Calculated properties

Mg1 Mn2 Mo3 O12 [P2/c] | r²SCAN+U | crystal density 5.03 g/cm3 | decomposition energy (negative if stable) 2 meV/atom
Os2 Ta1 Ti1 [Fm-3m] | DFT (r2SCAN) | crystal density 16.54 g/cm3 | decomposition energy (negative if stable) 33 meV/atom | crystal binding energy relative to isolated atoms 7.79 eV/atom | N(EF) 0.72 per eV per atom
Ti2VIn [P4/mmm] | DFT (PBEsol) | crystal density 6.55 g/cm3 | decomposition energy (negative if stable) -6 meV/atom | N(EF) 0.95 per eV per atom
Ag1 Pd14 Sb1 [P4/mmm] | DFT (r2SCAN) | crystal density 11.65 g/cm3 | decomposition energy (negative if stable) 4 meV/atom | crystal binding energy relative to isolated atoms 4.05 eV/atom | N(EF) 1.17 per eV per atom
Ca8Mn15SnSb16 [Cm] | r²SCAN+rVV10 | crystal density 5.08 g/cm3 | decomposition energy (negative if stable) 31 meV/atom | crystal binding energy relative to isolated atoms 3.53 eV/atom
Cu2 Y2 Zn1 [Immm] | r²SCAN+rVV10 | crystal density 6.38 g/cm3 | decomposition energy (negative if stable) 21 meV/atom | crystal binding energy relative to isolated atoms 4.00 eV/atom | N(EF) 0.65 per eV per atom
Mn1 Ta2 V3 [P63/mmc] | DFT (r2SCAN) | crystal density 10.92 g/cm3 | decomposition energy (negative if stable) 21 meV/atom | crystal binding energy relative to isolated atoms 5.70 eV/atom | N(EF) 0.41 per eV per atom
Cu1 H1 O5 S1 Tl1 [P21/m] | r²SCAN+U+rVV10 | crystal density 5.62 g/cm3 | decomposition energy (negative if stable) -8 meV/atom